compound	symmetry	system	functional	remark	result
ZnHfO₃	R3̄	(0001) face, on: cation	r²SCAN	-	energy change upon H₂O adsorption on a metal or metalloid ion -0.76 eV; energy change upon NH₃ adsorption on a metal or metalloid ion -1.04 eV; adsorption energy difference (H₂O minus NH₃) at a metal or metalloid cation site 0.29 eV
ScSb₅O₁₄	P1̄	(111) face, on: cation	r²SCAN	with the H2O split	energy change upon H₂O adsorption on a metal or metalloid ion -3.22 eV
Ti₃O₄	C2/m	(100) face, on: cation	r2SCAN+U	with the H2O split	energy change upon H₂O adsorption on a metal or metalloid ion -0.88 eV
monoclinic BaBiO₃	C2/m	(311̄) face	r²SCAN	with the H2O split	energy change upon H₂O adsorption on a metal or metalloid ion -1.48 eV
CuMn₂AlO₆	P1̄	(001) face, on: cation	r2SCAN+U	with the H2O split	energy change upon H₂O adsorption on a metal or metalloid ion -1.43 eV; adsorption energy difference (CO minus H₂O) at a metal or metalloid cation site -0.70 eV
Cu2Ti3O7	P21/c	(001) surface	r²SCAN	with the H2O split	energy change upon H₂O adsorption on a metal or metalloid ion -0.93 eV; adsorption energy difference (CO minus H₂O) at a metal or metalloid cation site -0.43 eV
Ga₂Mo₃O₁₂	R3̄c	(101̄4) face, on: cation	r2SCAN+U	-	energy change upon H₂O adsorption on a metal or metalloid ion -1.05 eV; energy change upon NH₃ adsorption on a metal or metalloid ion -1.39 eV; adsorption energy difference (H₂O minus NH₃) at a metal or metalloid cation site 0.34 eV
NiTi₁₁O₂₄	Pmma	(001) face, on: cation	r²SCAN	-	energy change upon H₂O adsorption on a metal or metalloid ion -1.26 eV; energy change upon NH₃ adsorption on a metal or metalloid ion -1.98 eV; adsorption energy difference (H₂O minus NH₃) at a metal or metalloid cation site 0.72 eV
Bi₉AuNb₄W₄O₃₆	Pm	(010) face, on: cation	r²SCAN	with the H2O split	energy change upon H₂O adsorption on a metal or metalloid ion -1.93 eV; adsorption energy difference (H₂O minus NH₃) at a metal or metalloid cation site -0.21 eV
TmMoO₄Cl	C2/m	(001) face	r²SCAN	-	energy change upon H₂O adsorption on a metal or metalloid ion -0.97 eV; energy change upon CO adsorption on a metal or metalloid ion -0.44 eV; adsorption energy difference (CO minus H₂O) at a metal or metalloid cation site 0.53 eV
Ce₄CuO₉	Fmmm	(133) face	r²SCAN	-	energy change upon H₂O adsorption on a metal or metalloid ion -1.08 eV; energy change upon NH₃ adsorption on a metal or metalloid ion -1.31 eV; adsorption energy difference (H₂O minus NH₃) at a metal or metalloid cation site 0.23 eV
CePO4	P21/c	(110) surface, on: cation	r2SCAN+U	-	energy change upon H₂O adsorption on a metal or metalloid ion -0.88 eV; energy change upon NH₃ adsorption on a metal or metalloid ion -0.92 eV; adsorption energy difference (H₂O minus NH₃) at a metal or metalloid cation site 0.04 eV
wolframite NiWO₄	-	(010) face, on: cation	r²SCAN	-	energy change upon H₂O adsorption on a metal or metalloid ion -0.98 eV; energy change upon NH₃ adsorption on a metal or metalloid ion -1.24 eV; adsorption energy difference (H₂O minus NH₃) at a metal or metalloid cation site 0.26 eV
LiCu₃Zr₂O₆	C2/m	(100) face, on: cation	r²SCAN	-	energy change upon H₂O adsorption on a metal or metalloid ion -0.92 eV; energy change upon NH₃ adsorption on a metal or metalloid ion -1.09 eV; adsorption energy difference (H₂O minus NH₃) at a metal or metalloid cation site 0.16 eV
triclinic CuWO4	P-1	(010) surface, on: cation	r²SCAN	-	energy change upon H₂O adsorption on a metal or metalloid ion -0.84 eV; energy change upon NH₃ adsorption on a metal or metalloid ion -1.20 eV; adsorption energy difference (H₂O minus NH₃) at a metal or metalloid cation site 0.35 eV
GdMo5O8	P21/c	(011) surface	r2SCAN+U	with the H2O split	energy change upon H₂O adsorption on a metal or metalloid ion -2.12 eV; adsorption energy difference (CO minus H₂O) at a metal or metalloid cation site 1.10 eV
CoVO₄	Cmcm	(011) face, on: cation	r2SCAN+U	-	energy change upon H₂O adsorption on a metal or metalloid ion -1.20 eV; energy change upon NH₃ adsorption on a metal or metalloid ion -1.66 eV; adsorption energy difference (H₂O minus NH₃) at a metal or metalloid cation site 0.46 eV
Ti₄W₆O₂₅	Cmcm	(110) face, on: cation	r2SCAN+U	-	energy change upon H₂O adsorption on a metal or metalloid ion -1.31 eV; energy change upon NH₃ adsorption on a metal or metalloid ion -1.91 eV; adsorption energy difference (H₂O minus NH₃) at a metal or metalloid cation site 0.61 eV
ZnTiO₃	Imma	(010) face	r2SCAN+U	-	energy change upon H₂O adsorption on a metal or metalloid ion -1.07 eV; energy change upon NH₃ adsorption on a metal or metalloid ion -1.39 eV; adsorption energy difference (H₂O minus NH₃) at a metal or metalloid cation site 0.32 eV
HfMo2O8	P213	(100) surface, on: cation	r²SCAN	-	energy change upon H₂O adsorption on a metal or metalloid ion -1.33 eV; energy change upon NH₃ adsorption on a metal or metalloid ion -1.57 eV; adsorption energy difference (H₂O minus NH₃) at a metal or metalloid cation site 0.25 eV
GaIrV₂O₈	C2/m	(101) face, on: cation	r2SCAN+U	-	energy change upon H₂O adsorption on a metal or metalloid ion -1.92 eV; energy change upon NH₃ adsorption on a metal or metalloid ion -2.64 eV; adsorption energy difference (H₂O minus NH₃) at a metal or metalloid cation site 0.71 eV
Ni₇Rh₂O₁₀	P1̄	(22̄1) face, on: cation	r2SCAN+U	-	energy change upon H₂O adsorption on a metal or metalloid ion -1.04 eV; energy change upon NH₃ adsorption on a metal or metalloid ion -1.64 eV; adsorption energy difference (H₂O minus NH₃) at a metal or metalloid cation site 0.60 eV
PtMoO₄	I4̄	(112) face, on: cation	r2SCAN+U	-	energy change upon H₂O adsorption on a metal or metalloid ion -1.86 eV; energy change upon NH₃ adsorption on a metal or metalloid ion -2.68 eV; adsorption energy difference (H₂O minus NH₃) at a metal or metalloid cation site 0.82 eV
LiZn₂VMoO₈	R3	(101̄0) face, on: cation	r²SCAN	-	energy change upon H₂O adsorption on a metal or metalloid ion -1.81 eV; energy change upon NH₃ adsorption on a metal or metalloid ion -2.30 eV; adsorption energy difference (H₂O minus NH₃) at a metal or metalloid cation site 0.49 eV
Ti₂WO₆	P3̄1m	(111̄) face	r2SCAN+U	-	energy change upon H₂O adsorption on a metal or metalloid ion -1.67 eV; energy change upon CO adsorption on a metal or metalloid ion -1.30 eV; adsorption energy difference (CO minus H₂O) at a metal or metalloid cation site 0.36 eV
TaVO₅	Pnma	(100) face, on: cation	r2SCAN+U+rVV10	-	energy change upon H₂O adsorption on a metal or metalloid ion -1.14 eV; energy change upon NH₃ adsorption on a metal or metalloid ion -1.57 eV; adsorption energy difference (H₂O minus NH₃) at a metal or metalloid cation site 0.44 eV
CuVMoO₅(TeO₃)	P2₁/c	(102̄) face, on: cation	r²SCAN	-	energy change upon H₂O adsorption on a metal or metalloid ion -0.78 eV; energy change upon NH₃ adsorption on a metal or metalloid ion -1.26 eV; adsorption energy difference (H₂O minus NH₃) at a metal or metalloid cation site 0.48 eV
Ti₅WO₁₃	P2/m	(001) face, on: cation	r²SCAN	-	energy change upon H₂O adsorption on a metal or metalloid ion -0.66 eV; energy change upon NH₃ adsorption on a metal or metalloid ion -0.91 eV; adsorption energy difference (H₂O minus NH₃) at a metal or metalloid cation site 0.25 eV
CoGa5O9	P-1	(110) surface	r²SCAN	-	energy change upon H₂O adsorption on a metal or metalloid ion -1.14 eV; energy change upon NH₃ adsorption on a metal or metalloid ion -1.70 eV; adsorption energy difference (H₂O minus NH₃) at a metal or metalloid cation site 0.56 eV
AlIrV₂O₈	C2/m	(110) face	r2SCAN+U	-	energy change upon H₂O adsorption on a metal or metalloid ion -1.37 eV; energy change upon NH₃ adsorption on a metal or metalloid ion -2.04 eV; adsorption energy difference (H₂O minus NH₃) at a metal or metalloid cation site 0.67 eV